Calculated properties

According to r2SCAN meta-GGA, ScZrOs2 (space group Fm-3m) has an ω_max(Γ) without LO-TO splitting of 274 cm⁻¹, a lowest optical phonon frequency of 138 cm⁻¹ and an rms vibrational wavenumber of 180 cm⁻¹.